Computed values

When Mg1 Sn1 Zr2 in P4/mmm is calculated with LDA, the density of states within about 0.2 eV of the Fermi level is 0.761 states/eV per atom and the mean Fermi velocity is 4.256 10⁵ m/s.
We ran WC on Ag2 Al1 Li1 in Fm3̄m (on the lattice of YAg2Al) and found that its density of states within about 0.2 eV of the Fermi level is 0.320 states/eV per atom and its mean Fermi velocity is 11.09 10⁵ m/s.
We ran HSE06 on Al1 Ni1 Rh1 Ti1 in F4̄3m and found that its density of states within about 0.2 eV of the Fermi level is 0.602 states/eV per atom and its mean Fermi velocity is 3.917 10⁵ m/s.
When Al1 Ca1 Sr2 in P4/mmm is calculated with PBEsol+SOC, the density of states within about 0.2 eV of the Fermi level is 0.892 states/eV per atom and the mean Fermi velocity is 3.220 10⁵ m/s.
When Au2 Ta1 Ti3 in Amm2 is calculated with vdW-DF-cx, the density of states within about 0.2 eV of the Fermi level is 0.950 states/eV per atom.
When CrGa2 in P6/mmm is calculated with r²SCAN, the density of states within about 0.2 eV of the Fermi level is 0.451 states/eV per atom, the mean Fermi velocity is 5.888 10⁵ m/s, the spin polarisation near the Fermi level is 14.98 % and the largest spin moment on one atom is 3.544 μB.
When tantalum disilicide in P4/nmm (on the lattice of TaGe2) is calculated with WC, the density of states within about 0.2 eV of the Fermi level is 0.445 states/eV per atom.
We ran GGA-PBEsol on Al2 Cu2 Ni1 Rh1 Ta2 in P4̄m2 (on the lattice of Hf2RhNiCu2Al2) and found that its density of states within about 0.2 eV of the Fermi level is 0.347 states/eV per atom.
We ran r²SCAN on Hf1 Ir2 Sc1 in Cmmm and found that its density of states within about 0.2 eV of the Fermi level is 0.409 states/eV per atom, its mean Fermi velocity is 5.974 10⁵ m/s, its Drude plasma energy (mean over directions) is 5.329 eV and its resistivity times mean free path, ρλ (mean over directions) is 12.62 10⁻¹⁶ Ω m².
We ran LDA on Ni2 P2 Zr1 in I4/mmm (+1% biaxial strain in the (100) plane, other dimensions held) and found that its density of states within about 0.2 eV of the Fermi level is 0.421 states/eV per atom.
We ran HSE06 on Mo1 Ni1 Ru2 in P6̄m2 (at 3 GPa) and found that its density of states within about 0.2 eV of the Fermi level is 0.924 states/eV per atom and its mean Fermi velocity is 3.820 10⁵ m/s.
When C4 Ta3 Zr1 in P6̄m2 is calculated with HSE12+SOC, the density of states within about 0.2 eV of the Fermi level is 0.251 states/eV per atom.